Simulation summary

formula  space group  system  functional  remark  valence band maximum below the vacuum level [eV]
ScBi2SbSe6  Cm  sheet, 2 layers  r2SCAN+D3(BJ)  doubtful  5.9
PbCd2STe2  P3m1  (11-20) surface, 7.0 Å film  HSE06  -  5.5
ordered Ga0.25Al0.75P0.5As0.5  P3m1, #156  (11-20) surface plane, 3.9 Å film  r²SCAN  -  6.0
CsBiSTe  R3m, #160  (11-20) surface plane, 8.7 Å film  sX-LDA  -  4.5
Rb2VCl3F  Immm, #71  (100) surface plane, 10.5 Å film  HISS  not the ground state  4.8
BeSiSb2  I-42d  (110) surface, 8.2 Å film  LDA  -  4.8
SrTeF6  C2/m, #12  (100) surface plane, 8.9 Å film  HSE06  -  8.3
Ag3PSe4  Pmn21  (100) surface, 15.7 Å film  HSE12  -  6.1
Pb2O3 (dilead trioxide)  -  thin (001)-oriented layer, about 9 Å thick  PBEsol  -  5.2
BaZnOS (barium zinc oxysulfide)  P3m1, #156  (11-20) surface plane, 4.0 Å film  PBEsol  -  4.3
BaAlSiF  P4/nmm, #129  (100) surface plane, 12.6 Å film  r²SCAN  -  3.2
Mg2Cd2S3Se  Cm  (010) surface, 6.2 Å film  TASK  -  6.2